First-principles data

When a manganese dopant on a gallium site in monoclinic IGZO [P2/m, #10] (Ga and Zn ordered in rows, charge 0, spin 2, about Cs symmetry, nucleus: O with 1 Ga at 1.87 Å, 1 Mn at 1.97 Å and 1 Zn at 1.98 Å, 1.97 Å from the atom with the most spin, mean of 2 alike) is calculated with r2SCAN on HSE06 geometries (remark: in a test radical the isotropic part was over 25% off the all-electron value), the isotropic ¹⁷O hyperfine coupling a is -9.62 MHz and the axial ¹⁷O hyperfine coupling b (A∥ = a + 2b) is -0.55 MHz.
When dissolved W in cubic molybdenum [Im$\bar{3}$m, #229] is calculated with r²SCAN (remark: this method missed its lab check on differences between solutes), the equilibrium activation energy of diffusion by vacancies, from its most stable site is 4.75 eV.
When a C atom (in C2H6NSn; bonded to 3 H and N; one of 2 alike) of the adsorbed product of the step O-H* + (O)2Sn(NMe2)2* → (O)3Sn(NMe2)* + HNMe2 (earlier: Sn(NMe2)4 binds at O-H and loses NMe2 as HNMe2, then the grafted group loses NMe2 as HNMe2 to another O-H) on amorphous SiO$_2$ with 4.1 OH groups/nm² (adsorption density 0.69 nm⁻²) is calculated with PBEsol ΔSCF on r2SCAN+rVV10 geometries (remark: its lab check passed, but had no case like this; one small patch, and a learned potential made the glass; the surface is metastable, as it has a lower form; the product may have lower forms), the core-level C 1s binding energy (from the vacuum level of the adsorbate-free surface, calibrated to one measured line) is 291.27 eV.
When bare m-HfO$_2$(001) + 0.9 HCl(ads)/nm² in a rearranged geometry (surface unit cell of 1.05 nm²) is calculated with r2SCAN+rVV10 (remark: from a provisional projection), the mean ICOHP of the intact back bonds to Hf before the modification (surface O bonded to 1 H of the added atoms) is -6.89 eV and the mean ICOHP of the intact back bonds to Hf after the modification (surface O bonded to 1 H of the added atoms) is -4.35 eV.
When an F atom (bonded to Ir of the surface) of reacted SF4 (split into F3S (on Ir) and F (on Ir)) on bare Ir(111) slab (adsorption density 0.98 nm⁻²) is calculated with r2SCAN ΔSCF on r2SCAN+rVV10 geometries (remark: not checked against measurements; other products may be lower), the core-level F 1s binding-energy shift (relative to F bonded to S in gaseous SF4, the mean over its unlike such atoms, after adding the adsorbate-free surface's work function) is -6.69 eV, the initial-state part of the F 1s shift (relative to F bonded to S in gaseous SF4, the mean over its unlike such atoms, after adding the adsorbate-free surface's work function) is -2.67 eV and the final-state (screening) part of the F 1s shift (relative to F bonded to S in gaseous SF4, the mean over its unlike such atoms, after adding the adsorbate-free surface's work function) is -4.02 eV.
When the reaction N-H* + MoF6 → N-MoF5* + HF (first ligand exchange) on β-Si$_3$N$_4$(0001) terminated with 6.0 NH$_2$ and 6.0 NH groups per nm² (surface cell area 1.50 nm²) is calculated with HSE06-D3(BJ)//r2SCAN+rVV10 (remark: r2SCAN+rVV10 missed its lab check on barriers; a lower path may exist; other bonds change too), the reverse barrier (from the adsorbed products) is 1.33 eV.
We ran r2SCAN on r2SCAN+rVV10 geometries on a Zr atom (bonded to 4 Br, and to 3 O of the surface) of intact adsorbed ZrBr4 on surface-hydroxylated (0001) α-Al$_2$O$_3$ (areal density of bridging OH = 15.3 nm⁻²) (adsorption density 0.73 nm⁻²) and found that its Bader charge of Zr (ground state) is 2.41 e, its Bader charge of Zr (with the core hole, counting its charge) is 2.27 e and its adsorbate's gain of Bader electrons with the core hole (which overstates the charge transfer) is 0.33.
When a Ru monomer at a triangular-microfacet B step of Ru(0001) with every third edge atom replaced by Ge is calculated with transition-state theory on r2SCAN+rVV10 with PBEsol's prefactor (remark: this method missed its lab check on barriers; the adatom is metastable, as it's lower once it enters or rearranges the surface; the program warned about an electronic state; functionals disagree on its spin; the slab's magnetism may be an artefact; the added element's arrangement is assumed), the rate per path of descending the step by a hop (25 °C) is 950 s⁻¹, the rate per path of descending the step by a hop (100 °C) is 75000 s⁻¹, the rate per path of descending the step by a hop (250 °C) is 1.1e+07 s⁻¹ and the rate per path of descending the step by a hop (400 °C) is 1.8e+08 s⁻¹.
When Y-doped tetragonal (P42/nmc) Hf$_{0.5}$Zr$_{0.5}$O$_2$ with Y on 12.5% of cation sites and compensating vacancies on 3.12% of O sites (Hf$_{14}$Zr$_{14}$Y$_4$O$_{62}$ SQS supercell, one configuration, matched to the polar phase's (111) plane at +2% biaxial strain, own lowest-energy orientation) is calculated with r2SCAN+rVV10 (remark: the tetragonal cell is distorted, and is tetragonal only on average), the effective coordination number of Y is 7.6, the mean bond length of Y is 2.338 Å, the effective coordination number of Hf is 6.5, the mean bond length of Hf is 2.133 Å, the effective coordination number of Zr is 6.6 and the mean bond length of Zr is 2.157 Å.
We ran HSE06 ΔSCF on r2SCAN+rVV10 geometries on a C atom (bonded to 3 C; the higher in binding energy of 2 such) of gaseous 2,4-dimethyl-1,3-pentadiene (Hdmpd) (isolated molecule) and found that its core-level C 1s binding energy (from the vacuum level, calibrated to one measured line) is 290.54 eV and its core-level C 1s binding-energy shift (relative to C bonded to 4 H in gaseous CH4) is -0.30 eV.
We ran r2SCAN+rVV10 on (001)-oriented polar orthorhombic Hf$_{0.5}$Zr$_{0.5}$O$_2$ (space group Pca2_1) between short-circuited (110)-oriented rhodium electrodes (single-domain ordered-alloy film of 8 cation layers, abrupt interfaces, fcc-Rh coherently strained to the film, cubic fluorite as the polarization reference) (remark: this method missed its lab check; includes any change in the interface's bonding) and found that its change in the electron barrier on polarization switching (pointing away from the electrode minus toward it) is -0.11 eV, its change in the electron barrier on polarization switching (pointing away from the electrode minus toward it, scaled to a thick film) is -0.10 eV and its effective screening length is -0.008 Å.
We ran HSE06-D3//r2SCAN+rVV10 on N2O adsorbed on Si(100)-(2×1), with one OH and one H on each dimer, and every OH on the same side of the row (coverage 0.85 per nm², reacted: split into N2 (unbound) and O (on Si), 1 N-O bond opened) (remark: not checked against measurements; other products may be lower) and found that its reactive adsorption energy from the gas (negative if exothermic) is -4.91 eV.
When the dissociation step *CHNCH → *HCN + *CH on the (110) facet of CoAl terminated by both Al and Co is calculated with rev-vdW-DF2 (remark: this method missed its lab check), the activation barrier from the adsorbed reactant is 0.50 eV.
When Mg-doped monoclinic HfO$_2$ (P21/c) with Mg on 3.12% of cation sites and charge-compensating vacancies on 1.56% of O sites (Hf$_{31}$MgO$_{63}$ SQS supercell, one configuration, matched to the polar phase's (111) plane at +1% biaxial strain, own lowest-energy orientation) is calculated with r2SCAN+rVV10, the effective coordination number of Mg is 5.7, the mean bond length of Mg is 2.098 Å, the effective coordination number of Hf is 6.6, the mean bond length of Hf is 2.116 Å, the effective coordination number of O is 3.4 and the mean bond length of O is 2.113 Å.
When the reaction MoOCl$_4$(g) + SiH$_2$Cl$_2$(g) → MoO(SiHCl$_2$)Cl$_3$(g) + HCl(g) is calculated with PBE0-D3(BJ)//ωB97X-D3(BJ) (remark: not checked against measurements), the reaction enthalpy at 298 K is 21.0 kJ/mol.
When a stack of MoS2, WS2 and MoS2 (bottom to top) in AbA BaB AbA stacking (sites lettered from the bottom, anions in capitals, strained to a common lattice) is calculated with optB86b-vdW (remark: not checked against measurements), the spacing between the facing atomic planes of layers 1 and 2 (from the bottom) is 3.065 Å and the spacing between the facing atomic planes of layers 2 and 3 (from the bottom) is 3.065 Å.
When interstitial O in a stack of monoclinic ZrO$_2$(010) sandwiched between TiN(001) electrodes (2.1 Å from the outermost atomic plane of the electrode at interface 2, 9.2×10¹³ cm⁻²) is calculated with r²SCAN (remark: one site in one model; the defect moves or rebonds away from this site), the number of Bader electrons that the electrode gains from the defect is -0.62, the length of the O atom's shortest bond, to Ti is 2.14 Å and the Bader charge of the O atom is -1.37 e.
When a Cl atom (in BCl2; bonded to B, and to Rh of the surface; one of 2 alike) of reacted BCl3 (split into BCl2 (on Rh) and Cl (on Rh)) on bare Rh(111) (coverage 1.01 per nm²) is calculated with r2SCAN ΔSCF on r2SCAN+rVV10 geometries (remark: its lab check passed, but had no case like this; other products may be lower), the core-level Cl 2p3/2 binding energy (from the Fermi level, calibrated to one measured line) is 198.83 eV.
We ran RPBE//r2SCAN+rVV10 on the etch step (*Si)3CH + HF(g) → (*Si)2CH2 + *SiF (HF breaking the C-Si back bond) on (000$\bar{1}$) face of 4H-SiC with one hydrogen atom bonded to every surface carbon atom (0.98 nm² supercell) (remark: not checked against measurements; on the hexagonally stacked one of this polytype's two terraces) and found that its adsorption energy before reaction (negative if bound) is 0.02 eV.
When the metathesis reaction IrF$_6$ + BCl$_3$ → IrClF$_5$ + BCl$_2$F in the gas phase is calculated with transition-state theory with Eckart tunneling on PW6B95-D3(BJ)//ωB97X-D3(BJ) (remark: not checked against measurements; strong spin-orbit coupling is left out), the log10 of the rate constant in cm³ molecule⁻¹ s⁻¹ (100 °C, high-pressure limit) is -22.0, the log10 of the rate constant in cm³ molecule⁻¹ s⁻¹ (200 °C, high-pressure limit) is -20.2, the log10 of the rate constant in cm³ molecule⁻¹ s⁻¹ (300 °C, high-pressure limit) is -19.1 and the log10 of the rate constant in cm³ molecule⁻¹ s⁻¹ (400 °C, high-pressure limit) is -18.2.
We ran LAK on r2SCAN geometries on an In atom (neighbours O at 2.06, 2.22, 2.26, 2.33, 2.52 and 2.55 Å; nearest metal Zn at 2.77 Å; 2.78 Å from the defect) with the most spin in its sphere at an O vacancy (charge +1; the missing O was bonded to 2 In and 2 Zn; nearest metals Zn at 1.7 Å, In at 2.3 Å, In at 2.8 Å, Zn at 3.1 Å and Ga at 3.1 Å) in amorphous InGaZnO_x (In/Ga/Zn molar ratio 1/1/2) (remark: not checked against measurements; a learned potential made the glass; it may ionize in a larger cell; the isotropic part lacks core polarization; this form is never the stable one in HSE06) and found that its isotropic ¹¹⁵In hyperfine coupling is 2458 MHz, its principal ¹¹⁵In hyperfine value (smallest in size) is 2405 MHz, its principal ¹¹⁵In hyperfine value (middle in size) is 2411 MHz and its principal ¹¹⁵In hyperfine value (largest in size) is 2560 MHz.
When one impact of a neutral 25 eV Ar atom on adsorbate-free W(110) (0° off normal, aimed 0.1 Å from the center of the most open top-layer hollow, initial line of flight 1.57 and 1.73 Å from two top W atoms, T$_{sub}$ = 0 K, depth w.r.t. the uppermost host atom (+ below, − above)) is calculated with r2SCAN molecular dynamics (remark: one trajectory, not a mean), the distance from the projectile to its nearest atom (at 1.2 fs) is 4.27 Å, the distance from the projectile to its nearest atom (at 7.1 fs) is 3.67 Å, the distance from the projectile to its nearest atom (at 13 fs) is 3.10 Å, the distance from the projectile to its nearest atom (at 19.1 fs) is 2.56 Å, the distance from the projectile to its nearest atom (at 25.4 fs) is 2.09 Å and the distance from the projectile to its nearest atom (at 33 fs) is 1.81 Å.
When the gas-phase dissociative ionization e⁻ + ZnMeF → ZnMe + F⁺ + 2 e⁻ is calculated with r2SCAN-D4//ωB97X-D3(BJ) (remark: not checked against measurements), the thermochemical threshold energy at 0 K is 23.01 eV.
We ran r²SCAN on an O atom (bonded to 1 In and 2 Ga; 3.93 Å from the defect) at an O vacancy holding two H (charge 0; as two H on metals; the missing O was bonded to 3 In; nearest metals In at 1.9 Å, In at 2.2 Å, In at 2.3 Å, Zn at 2.9 Å and Zn at 3.2 Å) in amorphous InGaZnO_x (In/Ga/Zn molar ratio 4/2/3) (remark: not checked against measurements; a learned potential made the glass; with the core hole its sign may differ) and found that its initial-state O 1s binding-energy shift (relative to its element's mean in the defect-free film) is -0.34 eV and its initial-state O 1s binding-energy shift (relative to the same atom without the defect) is -0.16 eV.